Calculated properties

compound; symmetry; case; method; formation energy from the elements [eV atom⁻¹]
tin sulfide (Sn3S5); Cmcm; -; r2SCAN+rVV10; -0.45
calcium platinum silicide (Ca5PtSi2); I4/mcm; -; PBEsol; -0.54
Au2SnMoS6; P1; -; r2SCAN+rVV10; -0.44
CuGe2Sb2; P3m1; -; r2SCAN+rVV10; 0.04
SeO; Ama2; -; r2SCAN+rVV10; -0.18
bismuth iron oxide (BiFe10O16); C2/m; -; r2SCAN+U; -1.54
RhSbTe; Pmn21; non-spin-polarized; r2SCAN+rVV10; -0.56
titanium ruthenium gallium germanide (Ti3RuGa2Ge3); P1; -; r2SCAN; -0.55
MnFe6In3GaTiO18; Pc; -; r2SCAN+U; -1.94
SrCr3Ga5; P3m1; -; r2SCAN; -0.27
ScVMoO7; P21/c; -; r2SCAN+rVV10; -2.71
strontium lanthanum copper oxide (SrLa2CuO5); P4/mbm; -; r2SCAN; -2.85